{"formula": "PtPd₈", "sg": "I4/mmm, tetragonal", "xc": "EAM (force field)", "polycrystalline shear modulus in the Voigt-Reuss-Hill approximation [GPa]": 54.96, "E_Hill [GPa]": 150.6, "C11 [GPa]": 280.5, "C12 [GPa]": 127.2, "C13 [GPa]": 171.8, "C33 [GPa]": 238.3}
{"formula": "Ru₂Co₂NiAl₅", "sg": "Amm2, orthorhombic", "xc": "MACE-MPA-0 (machine-learned potential)", "polycrystalline shear modulus in the Voigt-Reuss-Hill approximation [GPa]": 108.6, "E_Hill [GPa]": 273.4, "Poisson's ratio (Voigt–Reuss–Hill average)": 0.258, "longitudinal wave velocity of the polycrystalline aggregate [km s⁻¹]": 6.999, "shear sound speed (polycrystalline) [km s⁻¹]": 3.995, "Debye temperature (elastic) [K]": 569.1}
{"formula": "Ba2PdAu6Si", "sg": "R-3m", "xc": "SevenNet-l3i5 (machine-learned potential)", "polycrystalline shear modulus in the Voigt-Reuss-Hill approximation [GPa]": 14.97, "E_Hill [GPa]": 41.86, "C11 [GPa]": 90.58, "C12 [GPa]": 55.14, "C13 [GPa]": 59.59, "C33 [GPa]": 84.02}
{"formula": "Cu₆Se₃SCl₄", "sg": "R3, rhombohedral", "xc": "MACE-MPA-0 (machine-learned potential)", "polycrystalline shear modulus in the Voigt-Reuss-Hill approximation [GPa]": 6.55, "E_Hill [GPa]": 18.60, "max. Γ phonon freq. (computed cell) [1/cm]": 321.7, "enthalpy of mixing ΔH_mix from the I213 end members Cu₃Se₂Cl₂ and Cu₃S₂Cl₂ [meV/atom]": 2.047, "Poisson's ratio (Voigt–Reuss–Hill average)": 0.419, "longitudinal wave velocity of the polycrystalline aggregate [km s⁻¹]": 3.384}
{"formula": "YScCu2O4", "sg": "P-3m1", "xc": "DFT (PBEsol)", "polycrystalline shear modulus in the Voigt-Reuss-Hill approximation [GPa]": 38.25, "E_Hill [GPa]": 104.9, "C11 [GPa]": 193.8, "C12 [GPa]": 72.85, "C13 [GPa]": 102.8}
{"formula": "Ba₂Ni₃PdP₈", "sg": "P4̄m2, tetragonal", "xc": "PET-OMat-S (machine-learned potential)", "remark": "doubtful: the cell is unstable against strain in DFT", "polycrystalline shear modulus in the Voigt-Reuss-Hill approximation [GPa]": 39.21, "E_Hill [GPa]": 103.7, "Poisson's ratio (Voigt–Reuss–Hill average)": 0.322, "longitudinal wave velocity of the polycrystalline aggregate [km s⁻¹]": 5.364, "shear sound speed (polycrystalline) [km s⁻¹]": 2.750, "Debye temperature (elastic) [K]": 347.3}
{"formula": "CdCoO2", "sg": "P4/mmm", "xc": "PET-OMat-S (machine-learned potential)", "polycrystalline shear modulus in the Voigt-Reuss-Hill approximation [GPa]": 50.12, "E_Hill [GPa]": 134.6, "enthalpy of mixing ΔH_mix from the Fm3̄m end members CdO and CoO [meV/atom]": 131.8, "Poisson's ratio (Voigt–Reuss–Hill average)": 0.343, "longitudinal wave velocity of the polycrystalline aggregate [km s⁻¹]": 5.466, "shear sound speed (polycrystalline) [km s⁻¹]": 2.672}
{"formula": "Cs2GeBr5I", "sg": "I4mm", "xc": "r2SCAN meta-GGA", "polycrystalline shear modulus in the Voigt-Reuss-Hill approximation [GPa]": 6.17, "E_Hill [GPa]": 15.64, "C11 [GPa]": 20.18, "C12 [GPa]": 5.03, "C13 [GPa]": 8.71, "C33 [GPa]": 15.32}
{"formula": "ZrPt₇Ge₂", "sg": "I4/mmm, tetragonal", "xc": "MACE-MPA-0 (machine-learned potential)", "polycrystalline shear modulus in the Voigt-Reuss-Hill approximation [GPa]": 58.77, "E_Hill [GPa]": 160.1, "C11 [GPa]": 267.5, "C12 [GPa]": 176.8, "C13 [GPa]": 157.8, "C33 [GPa]": 228.6}
{"formula": "SnSi8C", "sg": "Cm", "xc": "PET-MAD-S 1.6 (machine-learned potential)", "polycrystalline shear modulus in the Voigt-Reuss-Hill approximation [GPa]": 58.10, "E_Hill [GPa]": 144.1, "Poisson's ratio (Voigt–Reuss–Hill average)": 0.240, "HV (empirical estimate) [GPa]": 8.772, "longitudinal wave velocity of the polycrystalline aggregate [km s⁻¹]": 7.397, "shear sound speed (polycrystalline) [km s⁻¹]": 4.328}
{"formula": "ordered PbSe₀.₂₅Te₀.₇₅", "sg": "Cmmm, orthorhombic", "xc": "r2SCAN meta-GGA", "polycrystalline shear modulus in the Voigt-Reuss-Hill approximation [GPa]": 26.76, "E_Hill [GPa]": 66.77, "Poisson's ratio (Voigt–Reuss–Hill average)": 0.247, "longitudinal wave velocity of the polycrystalline aggregate [km s⁻¹]": 3.159, "shear sound speed (polycrystalline) [km s⁻¹]": 1.830, "Debye temperature (elastic) [K]": 187.5}
{"formula": "BaEuCu2Ga4", "sg": "Amm2", "xc": "MACE-MPA-0 (machine-learned potential)", "polycrystalline shear modulus in the Voigt-Reuss-Hill approximation [GPa]": 18.19, "E_Hill [GPa]": 47.76, "max. Γ phonon freq. (computed cell) [1/cm]": 197.3, "enthalpy of mixing ΔH_mix from the Cmcm end members BaCuGa₂ and EuCuGa₂ [meV/atom]": 29.32, "Poisson's ratio (Voigt–Reuss–Hill average)": 0.313, "longitudinal wave velocity of the polycrystalline aggregate [km s⁻¹]": 3.183}
{"formula": "Ba₃SrTa₂O₉", "sg": "P3̄m1, trigonal", "xc": "SevenNet-l3i5 (machine-learned potential)", "polycrystalline shear modulus in the Voigt-Reuss-Hill approximation [GPa]": 50.88, "E_Hill [GPa]": 127.7, "C11 [GPa]": 187.6, "C12 [GPa]": 64.83, "C13 [GPa]": 58.24, "C33 [GPa]": 92.82}
{"formula": "AlGaSiO5", "sg": "Cmc21", "xc": "DFT (PBEsol)", "polycrystalline shear modulus in the Voigt-Reuss-Hill approximation [GPa]": 94.75, "E_Hill [GPa]": 248.3, "max. Γ phonon freq. (computed cell) [1/cm]": 941.0, "enthalpy of mixing ΔH_mix from the Cmcm end members Al₂SiO₅ and Ga₂SiO₅ [meV/atom]": 4.815, "Poisson's ratio (Voigt–Reuss–Hill average)": 0.310, "longitudinal wave velocity of the polycrystalline aggregate [km s⁻¹]": 8.860}
{"formula": "AsPTe₃", "sg": "C2/m, monoclinic", "xc": "rVV10", "polycrystalline shear modulus in the Voigt-Reuss-Hill approximation [GPa]": 22.33, "E_Hill [GPa]": 56.09, "max. Γ phonon freq. (computed cell) [1/cm]": 232.0, "Poisson's ratio (Voigt–Reuss–Hill average)": 0.256}
{"formula": "Ti₂GaC", "sg": "R3m, rhombohedral", "xc": "PET-MAD-S 1.6 (machine-learned potential)", "polycrystalline shear modulus in the Voigt-Reuss-Hill approximation [GPa]": 95.94, "E_Hill [GPa]": 232.9, "C11 [GPa]": 274.6, "C12 [GPa]": 71.38, "C13 [GPa]": 69.03, "C33 [GPa]": 253.1}
{"formula": "ordered Hg₀.₅Zn₀.₅Se", "sg": "I4̄2d, tetragonal", "xc": "Stillinger-Weber (force field)", "polycrystalline shear modulus in the Voigt-Reuss-Hill approximation [GPa]": 22.60, "E_Hill [GPa]": 60.07, "C11 [GPa]": 81.22, "C12 [GPa]": 43.32, "C13 [GPa]": 48.24, "C33 [GPa]": 85.00}
{"formula": "Nb₂FeNiSn₂", "sg": "I4̄2d, tetragonal", "xc": "HSE06 hybrid DFT", "polycrystalline shear modulus in the Voigt-Reuss-Hill approximation [GPa]": 83.91, "E_Hill [GPa]": 216.4, "C11 [GPa]": 315.3, "C12 [GPa]": 98.56, "C13 [GPa]": 98.88, "C33 [GPa]": 319.1}
{"formula": "Ta4Nb2MoWCo4", "sg": "Amm2", "xc": "MACE-MPA-0 (machine-learned potential)", "polycrystalline shear modulus in the Voigt-Reuss-Hill approximation [GPa]": 77.99, "E_Hill [GPa]": 212.2, "max. Γ phonon freq. (computed cell) [1/cm]": 240.7, "enthalpy of mixing ΔH_mix from the Fmm2 end members Ta₂NbMoCo₂ and Ta₂NbWCo₂ [meV/atom]": -0.085, "Poisson's ratio (Voigt–Reuss–Hill average)": 0.360, "longitudinal wave velocity of the polycrystalline aggregate [km s⁻¹]": 5.248}
{"formula": "PdSnS4", "sg": "P-1", "xc": "rev-vdW-DF2", "polycrystalline shear modulus in the Voigt-Reuss-Hill approximation [GPa]": 25.56, "E_Hill [GPa]": 64.49, "Poisson's ratio (Voigt–Reuss–Hill average)": 0.261}
{"formula": "BaMnCoP₂", "sg": "I4̄m2, tetragonal", "xc": "MACE-MPA-0 (machine-learned potential)", "polycrystalline shear modulus in the Voigt-Reuss-Hill approximation [GPa]": 46.51, "E_Hill [GPa]": 117.6, "C11 [GPa]": 167.9, "C12 [GPa]": 43.44, "C13 [GPa]": 61.85, "C33 [GPa]": 96.08}
{"formula": "Co₂Ni₃", "sg": "R3̄m, rhombohedral", "xc": "PET-OMat-S (machine-learned potential)", "polycrystalline shear modulus in the Voigt-Reuss-Hill approximation [GPa]": 98.05, "E_Hill [GPa]": 251.5, "C11 [GPa]": 356.9, "C12 [GPa]": 130.0, "C13 [GPa]": 95.38, "C33 [GPa]": 379.4, "experiment": "Co0.4Ni0.6 (alloy, Fm-3m): Young's modulus 199.07 GPa (film, electrodeposited)"}
{"formula": "ordered Hg₀.₂₅Zn₀.₇₅S", "sg": "Amm2, orthorhombic", "xc": "Stillinger-Weber (force field)", "polycrystalline shear modulus in the Voigt-Reuss-Hill approximation [GPa]": 30.06, "E_Hill [GPa]": 81.10, "Poisson's ratio (Voigt–Reuss–Hill average)": 0.349, "longitudinal wave velocity of the polycrystalline aggregate [km s⁻¹]": 5.020, "shear sound speed (polycrystalline) [km s⁻¹]": 2.417, "Debye temperature (elastic) [K]": 292.4}
{"formula": "Co₃Ni₃Cu₁₀", "sg": "Cmmm, orthorhombic", "xc": "EAM (force field)", "polycrystalline shear modulus in the Voigt-Reuss-Hill approximation [GPa]": 63.72, "E_Hill [GPa]": 164.1, "max. Γ phonon freq. (computed cell) [1/cm]": 295.9, "enthalpy of mixing ΔH_mix from the Fmmm end members Ni₃Cu₅ and Co₃Cu₅ [meV/atom]": 0.295, "Poisson's ratio (Voigt–Reuss–Hill average)": 0.288, "longitudinal wave velocity of the polycrystalline aggregate [km s⁻¹]": 4.898}